DFT results

| Formula | Symmetry | Theory | Computed band gap E$_g$ [eV] |
|---|---|---|---|
| YGa2AlN4 | Pm | HSE06 | 2.57 |